Computed values

zinc-blende boron nitride, boron-site lanthanum
functional: HSE06
remark: not converged with the cell's size
300 K emission peak width (FWHM) for capture of a CBM electron by the +1 charge state: 0.59 eV

Pb2ZrTiO6 (space group R3m), Nb on Zr's site
functional: DD-RSH-CAM
remark: this method missed its lab check on levels
photoluminescence linewidth at 300 K for recombination of a valence-band hole with the defect in charge state 0: 0.69 eV

hafnon (hafnium silicate), molybdenum interstitial defect
functional: HSE06
remark: a lower state may be missing; this method missed its lab check on levels
photoluminescence linewidth at 300 K for recombination of a valence-band hole with the defect in charge state +1: 0.67 eV

monoclinic HfO2 (space group P21/c), interstitial Fe
functional: DD-RSH-CAM
remark: a lower state may be missing; this method missed its lab check on levels
photoluminescence linewidth at 300 K for recombination of a valence-band hole with the defect in charge state +1: 0.63 eV

YAl3N4 (space group Cm, monoclinic), nitrogen-site silicon, an ordered alloy, on the 2a site with 4 Al neighbours at a mean 2.02 Å
functional: HSE06
remark: a lower state may be missing; not checked against measurements
photoluminescence linewidth at 300 K for recombination of a valence-band hole with the defect in charge state -1: 0.50 eV

wurtzite cadmium sulfide (space group P63mc, hexagonal), zinc interstitial defect
functional: DD-RSH-CAM
remark: a lower state may be missing; a charge may not be stable; this method missed its lab check on levels
photoluminescence linewidth at 300 K for recombination of a valence-band hole with the defect in charge state +1: 0.46 eV

ordered Hf0.5Zr0.5O2 (space group Cmmm, orthorhombic), arsenic interstitial defect
functional: DD-RSH-CAM
remark: a lower state may be missing; a charge may not be stable; this method missed its lab check on levels
photoluminescence linewidth at 300 K for recombination of a valence-band hole with the defect in charge state -4: 0.52 eV

2H-tungsten disulfide (space group P63/mmc, hexagonal), sulfur-site bromine
functional: DD-RSH-CAM
remark: this method missed its lab check on levels
photoluminescence linewidth at 300 K for recombination of a valence-band hole with the defect in charge state 0: 0.29 eV

zinc-blende silicon carbide, silicon-site ruthenium
functional: HSE06
300 K emission peak width (FWHM) for capture of a CBM electron by the +1 charge state: 0.36 eV

ferroelectric lithium niobate (space group R3c, rhombohedral), lithium-site zinc
functional: DD-RSH-CAM
remark: this method missed its lab check on levels
photoluminescence linewidth at 300 K for recombination of a valence-band hole with the defect in charge state 0: 0.73 eV

GaAl7N8 (space group Cm), La on Ga's site, an ordered alloy
functional: HSE06
300 K emission peak width (FWHM) for capture of a CBM electron by the +1 charge state: 0.58 eV

ferroelectric LiTaO3 (space group R3c), W on Li's site
functional: HSE06
remark: an unsure finite-size correction
photoluminescence linewidth at 300 K for recombination of a valence-band hole with the defect in charge state +4: 0.77 eV

tetragonal BaTiO3 (space group P4mm), Ta on Ba's site
functional: DD-RSH-CAM
remark: the perfect host is probably unstable at 0 K
photoluminescence linewidth at 300 K for recombination of a valence-band hole with the defect in charge state +2: 0.79 eV

silicon-I, nickel substitutional
functional: DD-RSH-CAM
remark: this method missed its lab check on levels
300 K emission peak width (FWHM) for capture of a CBM electron by the 0 charge state: 0.22 eV

diamond-cubic Ge (space group Fd-3m), Te on Ge's site
functional: HSE06
remark: an unsure finite-size correction; this method missed its lab check on levels
photoluminescence linewidth at 300 K for recombination of a valence-band hole with the defect in charge state +1: 0.21 eV

tetragonal lead titanate (space group P4mm, tetragonal), lead-site tantalum
functional: HSE06
photoluminescence linewidth at 300 K for recombination of a valence-band hole with the defect in charge state +2: 0.58 eV

cubic indium phosphide (space group F-43m, cubic), molybdenum interstitial defect
functional: HSE06
remark: a lower state may be missing; this method missed its lab check on levels
300 K emission peak width (FWHM) for capture of a CBM electron by the +2 charge state: 0.28 eV

β-gallium oxide (space group C2/m, monoclinic), gallium-site chromium, on the 4i site with 6 O neighbours at a mean 2.00 Å
functional: DD-RSH-CAM
remark: a charge may not be stable; this method missed its lab check on levels
300 K emission peak width (FWHM) for capture of a CBM electron by the +1 charge state: 0.78 eV

MgO (magnesium oxide) (space group Fm-3m, cubic), magnesium-site barium
functional: DD-RSH-CAM
300 K emission peak width (FWHM) for capture of a CBM electron by the +1 charge state: 0.75 eV

ZrO2 (zirconia) (space group P42/nmc, tetragonal), argon interstitial defect
functional: HSE06
remark: a lower state may be missing; the carriers may be the host's own; this method missed its lab check on levels
photoluminescence linewidth at 300 K for recombination of a valence-band hole with the defect in charge state -1: 0.46 eV

monoclinic As2Se3 (space group P21/c), Sb on Se's site, on the 4e site with 2 As neighbours at a mean 2.45 Å
functional: HSE06
remark: not checked against measurements
photoluminescence linewidth at 300 K for recombination of a valence-band hole with the defect in charge state -1: 0.21 eV

corundum (alumina), palladium interstitial defect
functional: DD-RSH-CAM
remark: a lower state may be missing; this method missed its lab check on levels
300 K emission peak width (FWHM) for capture of a CBM electron by the +2 charge state: 0.92 eV

zircon (ZrSiO4), sodium interstitial defect
functional: HSE06
remark: a lower state may be missing; the carriers may be the host's own; this method missed its lab check on levels
photoluminescence linewidth at 300 K for recombination of a valence-band hole with the defect in charge state 0: 0.58 eV

B3 aluminum phosphide, aluminum-site zirconium
functional: DD-RSH-CAM
remark: this method missed its lab check on levels
photoluminescence linewidth at 300 K for recombination of a valence-band hole with the defect in charge state 0: 0.23 eV

ZnInGaO4 (space group R3m), K on In's site
functional: DD-RSH-CAM
300 K emission peak width (FWHM) for capture of a CBM electron by the -1 charge state: 0.65 eV

Zn2SnO4 (space group P4122), Ag on Sn's site
functional: DD-RSH-CAM
300 K emission peak width (FWHM) for capture of a CBM electron by the 0 charge state: 0.70 eV

C (space group Fd-3m), interstitial Mo
functional: DD-RSH-CAM
remark: a lower state may be missing; not converged with the cell's size; this method missed its lab check on levels
300 K emission peak width (FWHM) for capture of a CBM electron by the +1 charge state: 0.51 eV

zinc-blende GaP (space group F-43m), As on Ga's site
functional: DD-RSH-CAM
photoluminescence linewidth at 300 K for recombination of a valence-band hole with the defect in charge state 0: 0.29 eV

alpha-silicon nitride, silicon-site boron, on the 6c site with 4 N neighbours at a mean 1.73 Å
functional: HSE06
remark: not checked against measurements
300 K emission peak width (FWHM) for capture of a CBM electron by the 0 charge state: 0.68 eV

ZB gallium arsenide, gallium-site carbon
functional: DD-RSH-CAM
remark: this method missed its lab check on levels
photoluminescence linewidth at 300 K for recombination of a valence-band hole with the defect in charge state 0: 0.24 eV

ordered In0.125Al0.875N (space group Cm, monoclinic), arsenic interstitial defect, an ordered alloy
functional: HSE06
remark: a lower state may be missing; this method missed its lab check on levels
300 K emission peak width (FWHM) for capture of a CBM electron by the +1 charge state: 0.58 eV

zinc-blende aluminum arsenide (space group F-43m, cubic), aluminum-site phosphorus
functional: HSE06
photoluminescence linewidth at 300 K for recombination of a valence-band hole with the defect in charge state 0: 0.27 eV